DFT results

* amorphous HfO2 bearing 6.7 fluorine atoms per square nanometer, reaction [C2H6N]* + MoCl5 → Cl* + [C2H6N]MoCl4 at a full inhibitor layer of (dimethylamino)trimethylsilane (bound by SiMe3(NMe2) + F* → C2H6N* + SiC3H9F; 2.5 per nm²), 1.19 nm² periodic slab model: r2SCAN+rVV10 (remark: an unconfirmed saddle; one patch of a glass that a learned potential made; the slab has a lower form) Bader charge of the reacting Hf atom at the transition state 2.69 e, Bader charge of the reacting N atom at the transition state -0.91 e, Bader charge of the reacting Mo atom at the transition state 1.88 e, Bader charge of the reacting Cl atom at the transition state -0.62 e